Calculated properties

## amorphous TaB2 (a-TaB2), nspin = 1, connectivity from covalent radii with 0.45 Å tolerance on their sum
r²SCAN results
remark: a learned potential made the glass
average B-B distance: 1.78 Å
mean B-Ta distance: 2.45 Å
average Ta-Ta distance: 3.17 Å